First-principles data

Calculations on holes in α-AuSe with r²SCAN with spin–orbit coupling (remark: The undoped crystal's own electrons and holes change the coefficient by 10 μV/K or more up to 10²¹ per cm³ at 300 K, up to 10²¹ at 600 K and up to 10²¹ at 900 K, and the second set's often at heavier doping and lower temperature too. Those values, of which some even have their sign reversed, hang on the overlap, and on giving electrons and holes the same relaxation time. r2SCAN can close a real gap. HSE06 gives these bands no gap) yield a Seebeck coefficient at 900 K (doping 1e+18 per cm³) of -21 μV/K, a Seebeck coefficient at 900 K (doping 1e+19 per cm³) of -20 μV/K, a Seebeck coefficient at 900 K (doping 1e+20 per cm³) of -18 μV/K and a Seebeck coefficient at 900 K (doping 1e+21 per cm³) of 10 μV/K.
Calculations on electrons in BaSi4O9 (space group P321) with r²SCAN with spin–orbit coupling yield a Seebeck coefficient at 900 K (doping 1e+18 per cm³) of -616 μV/K, a Seebeck coefficient at 900 K (doping 1e+19 per cm³) of -419 μV/K, a Seebeck coefficient at 900 K (doping 1e+20 per cm³) of -232 μV/K and a Seebeck coefficient at 900 K (doping 1e+21 per cm³) of -100 μV/K.
Calculations on electron transport in YSeS (space group Immm) with HSE06 with spin–orbit coupling yield a Seebeck coefficient at 900 K (doping 1e+18 per cm³) of -686 μV/K, a Seebeck coefficient at 900 K (doping 1e+19 per cm³) of -495 μV/K, a Seebeck coefficient at 900 K (doping 1e+20 per cm³) of -297 μV/K and a Seebeck coefficient at 900 K (doping 1e+21 per cm³) of -97 μV/K.
Calculations on holes in LiAsF6 (space group R-3) with r²SCAN with spin–orbit coupling (remark: The holes are so heavy that they may hop rather than move in bands, which the calculation assumes) yield a Seebeck coefficient at 900 K (doping 1e+18 per cm³) of 967 μV/K, a Seebeck coefficient at 900 K (doping 1e+19 per cm³) of 770 μV/K, a Seebeck coefficient at 900 K (doping 1e+20 per cm³) of 571 μV/K and a Seebeck coefficient at 900 K (doping 1e+21 per cm³) of 372 μV/K.
With HSE06, we obtain for electron transport in ordered Sb2Se2.25S0.75 (space group P-1) a Seebeck coefficient at 900 K (doping 1e+18 per cm³) of -624 μV/K, a Seebeck coefficient at 900 K (doping 1e+19 per cm³) of -426 μV/K, a Seebeck coefficient at 900 K (doping 1e+20 per cm³) of -231 μV/K and a Seebeck coefficient at 900 K (doping 1e+21 per cm³) of -66 μV/K.
Calculations on holes in RbNaMgP2O7 (space group Cmc2_1) with HSE06 with spin–orbit coupling yield a Seebeck coefficient at 900 K (doping 1e+18 per cm³) of 797 μV/K, a Seebeck coefficient at 900 K (doping 1e+19 per cm³) of 599 μV/K, a Seebeck coefficient at 900 K (doping 1e+20 per cm³) of 400 μV/K and a Seebeck coefficient at 900 K (doping 1e+21 per cm³) of 198 μV/K.
With r²SCAN with spin–orbit coupling, we obtain for holes in Mg2BN2Br (space group C2/c) a Seebeck coefficient at 900 K (doping 1e+18 per cm³) of 789 μV/K, a Seebeck coefficient at 900 K (doping 1e+19 per cm³) of 590 μV/K, a Seebeck coefficient at 900 K (doping 1e+20 per cm³) of 392 μV/K and a Seebeck coefficient at 900 K (doping 1e+21 per cm³) of 198 μV/K.
Calculations on holes in Ag2As3 (space group C2/m) with r²SCAN with spin–orbit coupling (remark: The undoped crystal's own electrons and holes change the coefficient by 10 μV/K or more up to 10¹⁹ per cm³ at 600 K and up to 10²⁰ at 900 K, and the second set's often at heavier doping and lower temperature too. Those values, of which some even have their sign reversed, hang on the gap, and on giving electrons and holes the same relaxation time. r2SCAN usually makes a gap too narrow. HSE06 gives these bands a gap of 0.75 eV) yield a Seebeck coefficient at 900 K (doping 1e+18 per cm³) of -133 μV/K, a Seebeck coefficient at 900 K (doping 1e+19 per cm³) of -30 μV/K, a Seebeck coefficient at 900 K (doping 1e+20 per cm³) of 283 μV/K and a Seebeck coefficient at 900 K (doping 1e+21 per cm³) of 130 μV/K.
With HSE06 with spin–orbit coupling, we obtain for holes in calcium tin telluride (CaSn4Te5) (space group Immm) a Seebeck coefficient at 900 K (doping 1e+18 per cm³) of 159 μV/K, a Seebeck coefficient at 900 K (doping 1e+19 per cm³) of 304 μV/K, a Seebeck coefficient at 900 K (doping 1e+20 per cm³) of 197 μV/K and a Seebeck coefficient at 900 K (doping 1e+21 per cm³) of 81 μV/K.
Calculations on holes in IO2F (space group P2_12_12_1) with HSE06 with spin–orbit coupling yield a Seebeck coefficient at 900 K (doping 1e+18 per cm³) of 789 μV/K, a Seebeck coefficient at 900 K (doping 1e+19 per cm³) of 591 μV/K, a Seebeck coefficient at 900 K (doping 1e+20 per cm³) of 393 μV/K and a Seebeck coefficient at 900 K (doping 1e+21 per cm³) of 198 μV/K.
With HSE06 with spin–orbit coupling, we obtain for electron transport in Cu3POSe3 (space group Cm) a Seebeck coefficient at 900 K (doping 1e+18 per cm³) of -579 μV/K, a Seebeck coefficient at 900 K (doping 1e+19 per cm³) of -387 μV/K, a Seebeck coefficient at 900 K (doping 1e+20 per cm³) of -224 μV/K and a Seebeck coefficient at 900 K (doping 1e+21 per cm³) of -100 μV/K.
With r²SCAN with spin–orbit coupling, we obtain for holes in scandium tungsten oxide (Sc2WO6) (space group P4_2/mnm) a Seebeck coefficient at 900 K (doping 1e+18 per cm³) of 728 μV/K, a Seebeck coefficient at 900 K (doping 1e+19 per cm³) of 530 μV/K, a Seebeck coefficient at 900 K (doping 1e+20 per cm³) of 333 μV/K and a Seebeck coefficient at 900 K (doping 1e+21 per cm³) of 149 μV/K.
Calculations on electron transport in triclinic BiTaO4 with r²SCAN with spin–orbit coupling yield a Seebeck coefficient at 900 K (doping 1e+18 per cm³) of -749 μV/K, a Seebeck coefficient at 900 K (doping 1e+19 per cm³) of -550 μV/K, a Seebeck coefficient at 900 K (doping 1e+20 per cm³) of -352 μV/K and a Seebeck coefficient at 900 K (doping 1e+21 per cm³) of -154 μV/K.
With HSE06 with spin–orbit coupling, we obtain for holes in BaSi7P10 (space group P1) a Seebeck coefficient at 900 K (doping 1e+18 per cm³) of 695 μV/K, a Seebeck coefficient at 900 K (doping 1e+19 per cm³) of 504 μV/K, a Seebeck coefficient at 900 K (doping 1e+20 per cm³) of 307 μV/K and a Seebeck coefficient at 900 K (doping 1e+21 per cm³) of 111 μV/K.
Calculations on holes in lithium tantalum oxide (LiTaO3) (space group P-1) with HSE06 with spin–orbit coupling yield a Seebeck coefficient at 900 K (doping 1e+18 per cm³) of 830 μV/K, a Seebeck coefficient at 900 K (doping 1e+19 per cm³) of 632 μV/K, a Seebeck coefficient at 900 K (doping 1e+20 per cm³) of 434 μV/K and a Seebeck coefficient at 900 K (doping 1e+21 per cm³) of 238 μV/K.
Calculations on electron transport in gamma-Si3N4 with HSE06 with spin–orbit coupling yield a Seebeck coefficient at 900 K (doping 1e+18 per cm³) of -610 μV/K, a Seebeck coefficient at 900 K (doping 1e+19 per cm³) of -412 μV/K, a Seebeck coefficient at 900 K (doping 1e+20 per cm³) of -221 μV/K and a Seebeck coefficient at 900 K (doping 1e+21 per cm³) of -75 μV/K.
Calculations on electron transport in potassium vanadium oxide (K3V5O14) (space group P31m) with r²SCAN with spin–orbit coupling yield a Seebeck coefficient at 900 K (doping 1e+18 per cm³) of -781 μV/K, a Seebeck coefficient at 900 K (doping 1e+19 per cm³) of -582 μV/K, a Seebeck coefficient at 900 K (doping 1e+20 per cm³) of -384 μV/K and a Seebeck coefficient at 900 K (doping 1e+21 per cm³) of -182 μV/K.
Calculations on holes in calcium gallium nitride (Ca3Ga2N4) (space group C2/c) with r²SCAN with spin–orbit coupling yield a Seebeck coefficient at 900 K (doping 1e+18 per cm³) of 680 μV/K, a Seebeck coefficient at 900 K (doping 1e+19 per cm³) of 482 μV/K, a Seebeck coefficient at 900 K (doping 1e+20 per cm³) of 292 μV/K and a Seebeck coefficient at 900 K (doping 1e+21 per cm³) of 144 μV/K.
Calculations on electron transport in gold indium sulfide (AuIn5S8) (space group F-43m) with HSE06 with spin–orbit coupling yield a Seebeck coefficient at 900 K (doping 1e+18 per cm³) of -230 μV/K, a Seebeck coefficient at 900 K (doping 1e+19 per cm³) of -182 μV/K and a Seebeck coefficient at 900 K (doping 1e+20 per cm³) of -66 μV/K.
With HSE06 with spin–orbit coupling, we obtain for electron transport in potassium palladium sulfide (K2PdS2) (space group Immm) a Seebeck coefficient at 900 K (doping 1e+18 per cm³) of -731 μV/K, a Seebeck coefficient at 900 K (doping 1e+19 per cm³) of -533 μV/K, a Seebeck coefficient at 900 K (doping 1e+20 per cm³) of -335 μV/K and a Seebeck coefficient at 900 K (doping 1e+21 per cm³) of -141 μV/K.
Calculations on holes in ordered CuIn0.5Al0.5Se2 (space group I-4) with HSE06 with spin–orbit coupling yield a Seebeck coefficient at 900 K (doping 1e+18 per cm³) of 729 μV/K, a Seebeck coefficient at 900 K (doping 1e+19 per cm³) of 531 μV/K, a Seebeck coefficient at 900 K (doping 1e+20 per cm³) of 336 μV/K and a Seebeck coefficient at 900 K (doping 1e+21 per cm³) of 162 μV/K.
With HSE06 with spin–orbit coupling, we obtain for electron transport in calcium molybdenum nitride (Ca5Mo2N7) (space group P-1) a Seebeck coefficient at 900 K (doping 1e+18 per cm³) of -756 μV/K, a Seebeck coefficient at 900 K (doping 1e+19 per cm³) of -558 μV/K, a Seebeck coefficient at 900 K (doping 1e+20 per cm³) of -360 μV/K and a Seebeck coefficient at 900 K (doping 1e+21 per cm³) of -164 μV/K.
With HSE06 with spin–orbit coupling, we obtain for holes in SrLa4Al4TiO15 (space group Cmmm) a Seebeck coefficient at 900 K (doping 1e+18 per cm³) of 829 μV/K, a Seebeck coefficient at 900 K (doping 1e+19 per cm³) of 631 μV/K, a Seebeck coefficient at 900 K (doping 1e+20 per cm³) of 433 μV/K and a Seebeck coefficient at 900 K (doping 1e+21 per cm³) of 238 μV/K.
With r²SCAN with spin–orbit coupling, we obtain for electron transport in ordered Hg0.5Cd0.5Se (space group P3m1) (remark: The undoped crystal's own electrons and holes change the coefficient by 10 μV/K or more up to 10¹⁸ per cm³ at 600 K and up to 10¹⁹ at 900 K, and the second set's often at heavier doping and lower temperature too. Those values hang on the gap, and on giving electrons and holes the same relaxation time. r2SCAN usually makes a gap too narrow. HSE06 gives these bands a gap of 0.47 eV) a Seebeck coefficient at 900 K (doping 1e+18 per cm³) of -95 μV/K and a Seebeck coefficient at 900 K (doping 1e+19 per cm³) of -101 μV/K.